DFT results

Q: What does rMS-RPBEl give for Ba substituting for Sr (BaSr) in Sr2IrPt3Ge4 (No. 21) (1 in 6) (remark: doubtful: it includes the strain energy of another functional's geometry)?
A: The substitution energy is 0.3 eV.

Task: estimate the hybrid DFT (HSE06) result for Ta substituting for Nb (TaNb) (site 2 of 2) in Nb2C (No. 62) (1 in 16).
Answer: substitution energy -0.1 eV

Q: What does DFT-PBEsol give for Cd substituting for In (CdIn) (site 2 of 3) in Hf6In5Sb (No. 65) (1 in 15)?
A: The substitution energy is 0.3 eV.

Task: estimate the PET-OMat-S (machine-learned potential) result for Cl substituting for Se (ClSe) (site 1 of 3) in Hg2Zn6S5Se3 (No. 160) (1 in 9).
Answer: substitution energy 0.0 eV

Task: estimate the HSE06+D3(BJ) result for Si substituting for Al (SiAl) (next to 1 Cl) in Al2Te2ClI (No. 8) (1 in 12) (remark: doubtful: it includes the strain energy of another functional's geometry).
Answer: substitution energy 2.5 eV

Q: What does PET-OMat-S (machine-learned potential) give for P substituting for As (PAs) in SrFe2NAs (No. 63) (1 in 6)?
A: The substitution energy is -0.5 eV.

Task: estimate the DFT-PBEsol result for Ga substituting for Sn in SnGeSi2O8 (P2/m) (1 in 4).
Answer: substitution energy 0.2 eV

Task: estimate the DFT-PBEsol result for Ir substituting for Ru (next to 6 Sc and 2 Sn) in Sc2Ru3Sn (P-3m1) (1 in 18).
Answer: substitution energy -0.9 eV

Task: estimate the SevenNet-0 (machine-learned potential) result for Bi substituting for Sb (BiSb) in CdSbP (No. 5) (1 in 8).
Answer: substitution energy 0.3 eV

Task: estimate the DFT (LDA) result for Cd substituting for In (CdIn) (site 1 of 3) in In3Ga5As8 (No. 6) (1 in 6) (remark: doubtful: it includes the strain energy of another functional's geometry).
Answer: substitution energy 0.9 eV

Q: What does PET-OMat-S (machine-learned potential) give for N substituting for S in pyrite-type RuS2 (Pa-3) (1 in 16)?
A: The substitution energy is 2.4 eV.

Task: estimate the DFT (r2SCAN) result for Ga substituting for Si (GaSi) in YRe4Si2 (No. 136) (1 in 8).
Answer: substitution energy 1.2 eV

Q: What does DFT-PBEsol give for Co substituting for Cu (CoCu) in CsNpCuS3 (No. 63) (1 in 6) (remark: doubtful)?
A: The substitution energy is 0.2 eV.

Task: estimate the DFT (r2SCAN) result for Zn substituting for Pt (ZnPt) in Ti3Pt (No. 223) (1 in 8).
Answer: substitution energy 2.2 eV

Q: What does r2SCAN+rVV10 give for N substituting for Se (NSe) (next to 2 Cu and 2 Ge) in orthorhombic Cu2GeSe3 (No. 44) (1 in 15)?
A: The substitution energy is 1.2 eV.

Q: What does r2SCAN+D4 give for Ga substituting for Hg (GaHg) in HgZn3Se4 (No. 156) (1 in 4)?
A: The substitution energy is 0.0 eV.

Q: What does MS-B86bl give for Hf substituting for Zr in ScZrRh2 (Fm-3m) (1 in 8) (remark: doubtful: it includes the strain energy of another functional's geometry)?
A: The substitution energy is -0.2 eV.

Task: estimate the r2SCAN+rVV10 result for La substituting for Sc (LaSc) in ScNiZn4 (No. 51) (1 in 4).
Answer: substitution energy 0.3 eV

Q: What does DFT-PBEsol give for Al substituting for In (AlIn) (site 2 of 2) in In3GaAs2Sb2 (No. 25) (1 in 12)?
A: The substitution energy is -0.2 eV.

Q: What does r2SCAN+D3(BJ) give for I substituting for Se (ISe) (site 6 of 7) in Hf3Zr2Se7Te3 (No. 156) (1 in 21)?
A: The substitution energy is 0.6 eV.

Task: estimate the DFT (r2SCAN) result for Ag substituting for Cd (AgCd) (site 2 of 2) in AcCd2BiO6 (No. 146) (1 in 6).
Answer: substitution energy 2.9 eV

Task: estimate the hybrid DFT (HSE06) result for P substituting for Sn in CaSnO3 (R-3) (1 in 8).
Answer: substitution energy 2.0 eV

Q: What does DFT-PBEsol give for Al substituting for Mg in CaMg4Pd2 (P42/mnm) (1 in 16)?
A: The substitution energy is -0.4 eV.

Q: What does r2SCAN+D3(BJ) give for Ti substituting for Ta (Ti_Ta) in Ta2VO6 (No. 136) (1 in 8) (remark: not the ground state)?
A: The substitution energy is -1.1 eV.

Task: estimate the DFT-PBEsol result for La substituting for Sr (LaSr) in SrPt2Zn3 (No. 191) (1 in 6).
Answer: substitution energy -0.5 eV

Q: What does PET-MAD-S 1.6 (machine-learned potential) give for Sn substituting for In (SnIn) (site 1 of 3) in In6GaSb7 (No. 12) (1 in 18)?
A: The substitution energy is 0.1 eV.

Task: estimate the hybrid DFT (HSE06) result for Si substituting for Al (SiAl) in Sm3AlC (No. 221) (1 in 8).
Answer: substitution energy -0.6 eV

Q: What does hybrid DFT (HSE06) give for Pb substituting for Li (PbLi) (site 1 of 2) in NaLi2InF6 (No. 146) (1 in 8) (remark: doubtful: it includes the strain energy of another functional's geometry)?
A: The substitution energy is 5.6 eV.

Task: estimate the DFT-PBEsol result for Bi substituting for Pd (site 3 of 4) in Pd20Te7 (R-3) (1 in 20).
Answer: substitution energy 0.7 eV

Q: What does DFT-PBEsol give for Si substituting for Ge (SiGe) in Ti3Ge (No. 139) (1 in 9)?
A: The substitution energy is -0.1 eV.

Q: What does r2SCAN+SOC give for Ba substituting for Sr in SrPd2Ga5 (Immm) (1 in 4) (remark: doubtful: it includes the strain energy of another functional's geometry)?
A: The substitution energy is 0.0 eV.

Task: estimate the DFT (LDA) result for Ca substituting for Cu (site 2 of 3) in Cu2C3S3 (P-1) (1 in 8) (remark: doubtful: it includes the strain energy of another functional's geometry).
Answer: substitution energy -3.5 eV